Computed values

DFT (r2SCAN) run on ThMnCo4 in P-6m2, (10-11) surface finished: specific surface energy = 1.99 J/m^2
DFT (r2SCAN) run on Hf₄C₃N in Pm-3m finished: theoretical density = 12.94 g/cm^3, ΔE vs. competing phases = 2 meV per atom, atomization energy per atom = 8.03 eV atom⁻¹, density of states at the Fermi energy = 0.16 per eV per atom
DFT (r2SCAN) run on Sc5CCl8 in C2/m finished: ΔE_f = -2.12 eV atom⁻¹
r2SCANh run on Sr₅Nb₂O₁₀ in Cmc2₁ finished: ΔE_f = -3.11 eV atom⁻¹
r2SCAN+U run on BaNiTeO₆ in P312 finished: total magnetic moment per atom = 0.00 μ_B/atom
phonons at Γ and the response to a field (r2SCAN) run on Na2MgSiO4 in Pc finished: static dielectric constant used in AMSET = 5.2, effective polar phonon energy = 63 meV
Boltzmann equation in the hybrid HSE06, with Sn's mass set to 47.9 run on Sr₂Sn₃O₈ in C2/m, temperature: 300, mass of: Sn, mass: 47.9 finished: average lattice thermal conductivity at 300 K from the Boltzmann transport equation (HSE06, mass of one element changed) = 8.88 W m-1 K-1, κ_L along the highest-κ_L direction with one element's mass modified (BTE, HSE06, 300 K) = 10.54 W m-1 K-1, smallest principal value of the HSE06 BTE lattice thermal conductivity tensor at 300 K with the mass of one element artificially altered = 7.19 W m-1 K-1, HSE06 BTE anisotropy factor of κ_lat (max/min over directions) at T = 300 K with the mass of one atomic species changed = 1.47, average isotopically pure lattice thermal conductivity at 300 K (BTE, HSE06, atomic mass of one element changed) = 8.93 W m-1 K-1, average fractional linewidth Γ/ω at T = 300 K from the HSE06 phonon BTE with a fictitious mass for one atomic species = 1.44 %
r2SCAN+rVV10 run on Zn₅In₂Te₈ in I-4m2 finished: r2SCAN Boltzmann-transport lattice thermal conductivity κ_l along the best-conducting direction at 300 K = 4.58 W m-1 K-1
r2SCAN+rVV10 run on Ag₃InGa₂Se₆ in I-4 finished: calculated bandgap energy = 0.68 eV
DFT (r2SCAN) run on TbMn₄Si₂ in P4₂/mnm, (310) facet finished: specific surface energy = 1.78 J/m^2
DFT (r2SCAN) run on thallium phosphide in C2/m finished: total magnetic moment per atom = 0.00 μ_B/atom
Boltzmann equation in the hybrid HSE06 run on GaAlO₃ in R-3, temperature: 300 finished: average lattice thermal conductivity at 300 K (HSE06) = 15.46 W m-1 K-1, smallest principal value of the HSE06 BTE lattice thermal conductivity tensor at 300 K = 14.82 W m-1 K-1, κ_ph anisotropy ratio (max/min, 300 K, HSE06-BTE) = 1.13, average phonon broadening relative to mode frequency at 300 K from the BTE with the HSE06 hybrid functional = 1.30 %, coherence (tunnelling) conductivity normalised to total κ_L at 300 K (HSE06 + BTE) = 3.01 %
DFT (r2SCAN) run on Sr3Zn4Al2 in C2/m, (40-1) surface finished: specific surface energy = 0.73 J/m^2
DFT (r2SCAN) run on Pd₃S₄ in Fd-3m finished: B_0 = 114 GPa
r2SCAN+rVV10 run on Cu3SiTe4 in I-42m finished: bandwidth of hyperbolic dispersion = 0.00 eV, chroma C* = 8, L* = 57.9, a* value = 3, b* = -7, lowest plasma energy E_p over electric-field directions = 3.15 eV
hybrid DFT (HSE06) run on LiSbTeO6 in P-31c finished: calculated bandgap energy = 4.33 eV
Boltzmann equation in PET-MAD, on a structure that the potential relaxed and DFT didn't run on Mg₂InSbO₆ in R3, temperature: 300 finished: relative coherence contribution to the lattice thermal conductivity at 300 K (BTE, machine-learned potential) = 1.84 %, 4ph share of the total scattering rate of heat-carrying phonons at 300 K (phonon BTE with an ML potential) = 3.0 %, Λ_50 at 300 K (phonon BTE, MLIP) = 76.2 nm, lattice thermal conductivity along the a axis at 300 K from the Boltzmann transport equation with a machine learning interatomic potential = 12.35 W m-1 K-1, κ_L along b at 300 K (BTE, MLIP) = 12.35 W m-1 K-1, κ_L,c(300 K) from MLIP + phonon BTE = 12.74 W m-1 K-1
DFT (r2SCAN) run on Er₂NiGe in Amm2 finished: mean atomic volume = 20.7 Å^3/atom
Meep, on r2SCAN run on Pd₂SnAs in P2₁/c finished: wire-grid polarizer extinction ratio at 365 nm = 24.9 dB, wire-grid polarizer transmittance at 365 nm = 66 %
r2SCAN with independent particles and HSE06's gap, at long wavelengths run on CuIn₂PS₂ in I-4m2 finished: static birefringence Δn (IPA) = 0.131, static refractive index in the independent-particle approximation = 2.91
DD-RSH-CAM with spin-orbit coupling run on 4H-zinc sulphide in P6₃mc finished: calculated excess of the smallest direct bandgap over the fundamental bandgap at the DD-RSH-CAM level = 0.00 eV
DFT (r2SCAN) run on perovskite NdNiO₃ in Pnma finished: theoretical density = 7.56 g/cm^3, ΔE vs. competing phases = -68 meV per atom, density of states at the Fermi energy = 0.11 per eV per atom
DFT (r2SCAN) run on ordered Mg₀.₅Hg₀.₅Se in Pmn2₁ finished: mean atomic volume = 27.8 Å^3/atom
anisotropic Eliashberg theory in PBEsol run on inverse perovskite La₃InO finished: T_c (aniso. Eliashberg) = 0.0 K; vs measured: superconducting temperature 10 K (perovskite)
derived from AMSET without the carriers' screening of phonons (r2SCAN's bands fitted to HSE06's, with spin-orbit coupling), and from the phonons' Boltzmann equation (r2SCAN) run on ScIn3S6 in R3 finished: dimensionless figure of merit at 900 K, optimized over hole concentration, with the phonon thermal conductivity scaled from 300 K = 0.58
DFT (r2SCAN) run on La₃AlO in Pm-3m finished: theoretical density = 5.97 g/cm^3, ΔE vs. competing phases = -32 meV per atom, atomization energy per atom = 5.10 eV atom⁻¹, density of states at the Fermi energy = 0.48 per eV per atom
an optimally tuned hybrid (PBE-based, with a spin-orbit correction) run on stannite-type CuZn₂InSe₄ finished: calculated direct–fundamental bandgap difference (optimally tuned hybrid functional) = 0.00 eV
DFT (PBEsol) run on Ca2InN in Cmcm, wavelength: 633, thickness: 10 finished: average C_abs/V of a small sphere in water (λ = 400–700 nm) = 21.5 μm² per μm³, average C_abs/V of a small sphere in water (λ = 700–1350 nm) = 5.7 μm² per μm³, average interband ε_2 from 800 to 2500 nm = 18.3
Boltzmann equation in r2SCAN+U run on NiSnF₄ in P-1 (remark: without scattering by spins) finished: lattice thermal conductivity anisotropy κ_max/κ_min at 300 K (r2SCAN+U, BTE) = 1.34, minimum over directions of the lattice thermal conductivity κ_l at 300 K from Boltzmann transport using r2SCAN with a Hubbard U correction = 1.18 W m-1 K-1, average lattice thermal conductivity at 300 K from the Boltzmann transport equation with r2SCAN+U = 1.41 W m-1 K-1, κ_l,avg at T = 300 K and grain size d = 20 nm from r²SCAN+U = 1.14 W m-1 K-1
hybrid DFT (HSE06) run on Y₄MnS₇ in Cm finished: calculated minimum vertical gap between the valence and conduction bands = 2.03 eV
DFT (r2SCAN) run on Rh₂Sn₃S₃ in R-3 finished: ΔE_f = -0.64 eV atom⁻¹
hybrid DFT (HSE06) run on barium bismuth niobate in Fmm2 finished: calculated bandgap energy = 3.82 eV; vs measured: BaBi2Nb2O9 (tetragonal, I4/mmm): band gap 3.3 eV